r2SCAN+rVV10 on rev-vdW-DF2 geometries gives an ordered monolayer of the thiol C4H10S (R-SH → RS* + H*, R = butyl, H* on a surface anion) on clean (001) surface of monoclinic HfO2 (remark: this kind of calculation missed its lab check) a coverage Γ with the lowest energy per adsorbed molecule (2.53 or 3.79) of 2.53 molecules/nm².

r2SCAN+rVV10 on rev-vdW-DF2 geometries predicts that an ordered monolayer of the phosphonic acid C6H7O3P (R-PO(OH)2 → RPO3* + H2, R = phenyl) on unmodified copper (100) (remark: this kind of calculation missed its lab check) has a coverage Γ of lowest E per molecule (tested at 3.94, 4.51 and 5.26) of 3.94 molecules/nm².